HSE06+D3(BJ) gives C$_{20}$H$_{12}$Cl$_2$N$_4$O$_4$ (#9) a calculated smallest valence-to-conduction band gap at the same k-point of 2.382 eV. r2SCAN+D3(BJ)-ATM predicts that Cs$_2$KHS$_2$O$_8$ (#12) (keeping the Cs$_2$KHSe$_2$O$_8$ lattice) has a calculated smallest valence-to-conduction band gap at the same k-point of 6.004 eV. r2SCAN+D3(BJ) predicts that C6H16B2Cl4N2 (P-1) has a calculated smallest valence-to-conduction band gap at the same k-point of 6.547 eV. SOGGA11-X predicts that Ca$_2$PbCl$_6$ (#162) (ε$_{biax}$ = +0.75% in the (0001) plane) has a calculated smallest valence-to-conduction band gap at the same k-point of 6.633 eV. HSE06 predicts that wurtzite SnC (P63mc) has a calculated smallest valence-to-conduction band gap at the same k-point of 1.796 eV. HSEsol predicts that CdZnTe2 (P-4m2) (+1% uniaxial strain along [110]) has a calculated smallest valence-to-conduction band gap at the same k-point of 1.559 eV and a median photon energy hν for optical transitions of 4.907 eV. HSE06 gives Mg2GeO4 (C2/m) (on the lattice of Mg2SnO4) (remark: doubtful: a control may not isolate what it is meant to, or may not be quite as described) a calculated smallest valence-to-conduction band gap at the same k-point of 4.689 eV, a harmonic mean of the directional hole effective masses of 2.374 m0 and a median photon energy hν for optical transitions of 11.82 eV. In experiments on Mg2GeO4 (spinel, Fd-3m), the optical gap is 5.1 eV (film, spectroscopic ellipsometry). HSE06 gives NaCuCdS$_2$ (#156) (pressurized to 1.5 GPa) a calculated smallest valence-to-conduction band gap at the same k-point of 1.314 eV. HSE06 gives CdGeO3 (R-3c) (on the lattice of ZnGeO3) a calculated smallest valence-to-conduction band gap at the same k-point of 3.868 eV. LDA predicts that Pb$_3$S$_2$Br$_2$ (#12) has a calculated smallest valence-to-conduction band gap at the same k-point of 1.136 eV. GFN1-xTB (tight binding) predicts that WMoSSe$_3$ (#6) (under uniaxial strain of +0.8% in the [010] direction) (remark: doubtful: it relaxed to a cell whose proportions differ from the given one's by over 8%) has a calculated smallest valence-to-conduction band gap at the same k-point of 1.451 eV. PBEsol gives CsSbSeTe (#160) a calculated smallest valence-to-conduction band gap at the same k-point of 1.295 eV. HSE06 gives BaCaPb (Pnma) (-0.5% biaxial strain in the (100) plane) a calculated smallest valence-to-conduction band gap at the same k-point of 0.712 eV. HSE06+D3 predicts that C$_4$H$_{20}$Cl$_6$Ir$_2$O$_6$ (#2) (under uniaxial strain of +3% in the [100] direction) has a calculated smallest valence-to-conduction band gap at the same k-point of 3.796 eV, a total energy per atom referenced to zero strain of 0.486 meV atom⁻¹ and a uniaxial normal stress (compression negative) of 0.549 GPa. PBEsol gives ordered PbSe$_{0.6}$Te$_{0.4}$ (#12) (pressurized to 1.5 GPa) a calculated smallest valence-to-conduction band gap at the same k-point of 0.291 eV. LMBJ predicts that BeGePSb (#9) has a calculated smallest valence-to-conduction band gap at the same k-point of 1.031 eV.